We ran r2SCAN with spin–orbit coupling on As2 P1 (C2/m) (remark: The undoped crystal's own electrons and holes change the coefficient by 10 μV/K or more up to 10¹⁸ per cm³ at 900 K, and the second set's often at heavier doping and lower temperature too. Those values hang on the gap, and on giving electrons and holes the same relaxation time. r2SCAN usually makes a gap too narrow. HSE06 gives these bands a gap of 1.47 eV) and found that its intrinsic electrical conductivity divided by the relaxation time at 600 K is 0.00016 ×10¹⁸ per Ω m s and its intrinsic electrical conductivity divided by the relaxation time at 900 K is 0.013 ×10¹⁸ per Ω m s.